Simulation summary

1. Zr3TeBr7 (P3m1, No. 156): r2SCAN+rVV10 average Zr Bader charge 1.80 e, average Te Bader charge -0.88 e, average Br Bader charge -0.65 e
2. Ca-Pd-In-Al compound CaPd4In2Al (R-3m, No. 166): r2SCAN meta-GGA (remark: metallic, and in good metals electrons carry most of the heat) bulk-to-shear modulus ratio 2.42, longitudinal wave speed c_L 3.72 km/s, transverse speed of sound 1.92 km/s, Debye sound velocity v_D 2.15 km/s, Debye temperature 244 K, minimum phonon thermal conductivity 0.61 W/(m·K)